Cu₄Ni₄Zn (I4/mmm) by DFT-r2SCAN -> maximum magnetic moment on an individual atom 0.38 Bohr magnetons, magnetization 0.00 T, modulus of the electron spin polarization P(E_F) 0.00 %, energy of the lowest non-ferromagnetic order relative to the ferromagnetic state -6 meV per magnetic atom
Rh₇Ru (Fm3̄m) by DFT-r2SCAN -> net magnetic moment μ 0.00 Bohr magnetons per atom